PBE run on SnCaGeF₆ in #31 finished: magnetic moment = 0.0 μB/atom
r²SCAN run on Eu₃LiN₂ in #166 finished: magnetic moment = 3.4 μB/atom
r2SCAN+U run on CoGeB₂O₆ in #148 (remark: the magnetic order is undecided) finished: magnetic moment = 0.3 μB/atom
r2SCAN+rVV10 run on ZrCdTl₂Se₄ in #121 finished: magnetic moment = 0.0 μB/atom